At the r2SCAN level, BaSiN2 (Cmce) shows a density-of-states mass of the electrons of 2.48 mₑ, a density-of-states mass of the holes of 1.27 mₑ, an electrons' least distance to the next band, among the states near their edge of 0.00 eV, an electron mass in the lightest direction of 0.80 mₑ, an electron mass in the heaviest direction of 1.15 mₑ and a distance from the electrons' edge to the other spin's of 0.00 eV. At the r2SCAN level, AlGa6La2 (C2/m) (spin-paired calculation) shows an energy of formation of -0.54 eV per atom. According to r²SCAN+rVV10, BaTaO2N (BTON) (P4/mmm) has a volume of 13.7 Å³ per atom. According to r2SCAN, TaNi2Al5 (I4/mmm) has a shear modulus of 97 GPa and a Young's modulus of 241 GPa.